DFT results

TaVCr [#91] by PBEsol → bulk modulus 238 GPa
Fe5Co4Al [#123] by r2SCAN → bulk modulus 193 GPa
Hf6NiAlSb [#108] by r2SCAN → bulk modulus 123 GPa
Sc4VMo7B8C4 [Amm2] by r2SCAN → bulk modulus 263 GPa
Y2BiInTa2O12 [#13] by r2SCAN → bulk modulus 122 GPa
D022 VAl3 [I4/mmm] by r2SCAN → bulk modulus 132 GPa
Co3CuSi8 [#123] by r2SCAN → bulk modulus 178 GPa
Ni5ZnSi2 [Cmmm] by r2SCAN → bulk modulus 213 GPa
weberite-type Y3TaO7 [#20] by r2SCAN → bulk modulus 148 GPa
Co20Al3B6 [#225] by r2SCAN → bulk modulus 219 GPa
Ta2N3F [#2] by r2SCAN → bulk modulus 216 GPa
Ta2Ge [#140] by r2SCAN → bulk modulus 215 GPa